Calculated properties

TaTe4 (space group C2/c, monoclinic), Ti substitutional on Ta, 1 in 6; DFT-PBE; substitution energy E_sub: -1.02 eV
Nb3W (space group Fm-3m, cubic), Mo substitutional on W, 1 in 8; DFT-PBE; substitution energy E_sub: -0.11 eV
HfTa2C3 (space group Immm, orthorhombic), Si substitutional on C (site 1 of 2), under -1.5% of biaxial strain in the (001) plane ({110} on the underlying cubic axes), 1 in 15; DFT (r2SCAN); substitution energy E_sub: 4.81 eV
SnOS (space group P213), Zr substituting for Sn, 1 in 8; DFT-PBE (remark: doubtful: it includes the strain energy of another functional's geometry); substitution energy E_sub: -5.47 eV
InGa5P6 (space group P3m1, trigonal), Al substitutional on Ga (site 3 of 5), 1 in 15; DFT (r2SCAN); substitution energy E_sub: -0.48 eV
Mo2Pt4NiSi5 (space group Pm, monoclinic), Ge substitutional on Si (site 5 of 5), 1 in 10; PET-OMAD-S (machine-learned potential); substitution energy E_sub: 0.49 eV
ScIn2GaO6 (space group R3, rhombohedral), Cd substitutional on Ga, 1 in 4; PET-OMat-S (machine-learned potential); substitution energy E_sub: 2.85 eV
C, substitutional P in a sheet, 1 in 32; PBE+D3(BJ) (remark: doubtful: it includes the strain energy of another functional's geometry); substitution energy E_sub: 3.03 eV
Zn3PbSn2P6 (space group P-4m2), S substituting for P (site 2 of 3), 1 in 12; PBE+D3(BJ) (remark: doubtful: it includes the strain energy of another functional's geometry); substitution energy E_sub: -0.27 eV
LaSbTe (space group Cmme, orthorhombic), Nb substitutional on Sb, under +0.8% of biaxial strain in the (110) plane (on the ordered crystal's own axes), 1 in 8; DFT-PBE; substitution energy E_sub: 3.41 eV
WVS3Se (space group P3m1, trigonal), Cr substitutional on vanadium, 1 in 4; SevenNet-0 (machine-learned potential) (remark: doubtful: it includes the strain energy of another functional's geometry); substitution energy E_sub: 0.75 eV
WMoS2Se2 (space group Pm, monoclinic), As substitutional on Se (site 1 of 4), 1 in 8; optB88-vdW (remark: doubtful: it includes the strain energy of another functional's geometry); substitution energy E_sub: 1.44 eV